r²SCAN+rVV10 predicts that wurtzite ZnS (temperature: 300) has a lattice thermal conductivity in its best direction at 300 K by the Boltzmann equation in r2SCAN of 39.29 W/(m K), a mean lattice thermal conductivity with one isotope of each element at 300 K by the Boltzmann equation in r2SCAN of 42.83 W/(m K), a share of the heat-carrying phonons' scattering that is by four-phonon collisions at 300 K by the Boltzmann equation in r2SCAN of 22.8 %, a free path beyond which half of the heat is carried at 300 K by the Boltzmann equation in r2SCAN of 360.9 nm, a lattice thermal conductivity along a at 300 K by the Boltzmann equation in r2SCAN of 38.17 W/(m K) and a lattice thermal conductivity along b at 300 K by the Boltzmann equation in r2SCAN of 38.17 W/(m K). In experiments on ZnS (wurtzite, P63mc), the thermal conductivity is 27 W/(m K) (in the basal plane).